Computed values

CePd2In in P63/mmc, (10-10) surface, 11.9 Å film
functional: PBEsol
surface energy per unit area: 1.5 J m-2

Co2NiAg in I4/mmm, (100) surface, 7.1 Å film
functional: HSE06
calculated E_gap: 0.0 eV

MgCdSSe in Pmc21
functional: MACE-MPA-0 (machine-learned potential)
ΔEf: -1.0 eV/atom

MgZrPtPd in F-43m
functional: r2SCAN
DOS within ~0.2 eV of EF: 0.577 states/eV per atom
avg. Fermi velocity vF: 5.820 10⁵ m/s

GeSi2 in Pmna, B substituting for Si (next to 4 Si), 1 in 16
functional: r2SCAN
cell length a: 3.845 angstrom
lattice constant b: 11.50 angstrom
cell parameter along the c axis: 5.467 angstrom
average bond length at the dopant site (4 nearest neighbors): 2.084 angstrom
relative change in volume per atom: -3.722 %

Ag4 Cu1 in No. 123, Mg atom occupying an Ag lattice site (site 5 of 5), with 12.5% magnesium
functional: LDA
DOS within ~0.4 eV of EF: 0.282 states/eV per atom

Fe4 Ni1 Pt1 in No. 47, (110) facet, slab thickness = 4.2 Å
functional: r2SCAN
remark: doubtful
net magnetization: 2.3 Bohr magnetons per atom

ScFe4As2 in P42/mnm, (100) surface, 3.5 Å film
functional: PBEsol
WF: 4.4 eV

As1 Cs2 Li4 Sb1 in No. 25, Pt atom occupying a Li lattice site (next to 1 As, 3 Li and 2 Sb), substitution level 1/16
functional: r²SCAN+rVV10
remark: doubtful
total spin magnetic moment of the cell: 0.500 μB
highest spin magnetic moment among all atomic sites: 0.147 μB

ZrPS in C2/m, neutral S vacancy, 30-atom cell
functional: SOGGA
DOS within ~0.4 eV of EF: 0.228 states/eV per atom

Cu2 Hf1 Pd5 in No. 139, (100) facet, slab thickness = 10.0 Å
functional: r2SCAN
DOS within ~0.2 eV of EF: 0.242 states/eV per atom

Bi1 F6 Rb3 in No. 146, neutral O interstitial, 30-atom host supercell
functional: DSH
calculated electronic gap between occupied and empty levels: 4.605 eV
total spin magnetic moment of the cell: 2 μB
highest spin magnetic moment among all atomic sites: 1.327 μB

Na2 S4 Sn1 Zn1 in No. 121
functional: PBEsol
volume per atom: 25 Å^3/atom

Mo1 S6 Sn1 W1, 2D slab
functional: LDA
electron affinity (EA): 5.7 eV

orthorhombic ZnSiN2 in No. 33, Au atom occupying a Si lattice site, substitution level 1/8
functional: HSE06
calculated widest gap in the density of states around EF: 1.768 eV
calculated electronic gap between occupied and empty levels: 1.423 eV
total spin magnetic moment of the cell: 3 μB
highest spin magnetic moment among all atomic sites: 0.684 μB

Ag2 O3 in No. 43, Cr atom occupying an Ag lattice site, substitution level 1/12
functional: r²SCAN+rVV10
substitution energy E_sub: -4.9 eV

double perovskite Ba2CoReO6, Tc atom occupying a Re lattice site, substitution level 1/4
functional: PBEsol
remark: not the ground state
calculated electronic gap between occupied and empty levels: 0.000 eV

MgZnSi2P4 in I-4
functional: HSE06
electron effective mass: 0.33 mₑ

UCaO4 in R-3m, neutral F interstitial, 24-atom cell
functional: r2SCAN
remark: doubtful: the cell isn't fully relaxed
total spin magnetic moment of the cell: 0.000 μB
highest spin magnetic moment among all atomic sites: 0.000 μB

Ni2 P2 Yb1 in No. 139
functional: HSE06
DOS within ~0.2 eV of EF: 0.304 states/eV per atom

HfIrCoIn in Imm2
functional: r²SCAN+rVV10
net magnetization: 0.3 Bohr magnetons per atom

ullmannite NiSbS
functional: PBEsol
DOS within ~0.4 eV of EF: 0.453 states/eV per atom

Ba1 In1 Sr1 in No. 216, (110) facet, slab thickness = 5.8 Å
functional: mTASK
DOS within ~0.2 eV of EF: 1.545 states/eV per atom

Al1 As3 In4 Sb2 in No. 160, Te atom occupying a Sb lattice site (next to 4 In), substitution level 1/8
functional: r2SCAN
substitution energy E_sub: 0.0 eV

Fe1 Ga1 Mo1 in No. 189
functional: HSE06
DOS within ~0.4 eV of EF: 0.345 states/eV per atom

Cl6 Na3 Y1 in No. 148
functional: PBEsol
ΔEf: -2.0 eV/atom

Au2 Ga2 Y1 in No. 67, Cd atom occupying a Ga lattice site (4-fold site), substitution level 1/12
functional: HSE06
DOS within ~0.4 eV of EF: 0.372 states/eV per atom

Au8Ag in I4/mmm, (110) surface, 18.3 Å film
functional: PBEsol
WF: 5.2 eV

Ge1 O1 Zr3 in No. 63, (100) facet, slab thickness = 5.3 Å
functional: PBEsol
DOS within ~0.2 eV of EF: 0.624 states/eV per atom

B1 Ga2 In1 N1 P3 in No. 1
functional: TPSS
electron effective mass: 0.25 mₑ

Fe1 Rh14 V1 in No. 123, neutral Fe-on-Rh antisite defect (site 2 of 5), 32-site supercell, all Δμ = 0 relative to the elemental phases
functional: PET-OMat-S (machine-learned potential)
formation energy E_f: -0.2 eV

O1 Zr3 in No. 182
functional: PBEsol
DOS within ~0.4 eV of EF: 0.699 states/eV per atom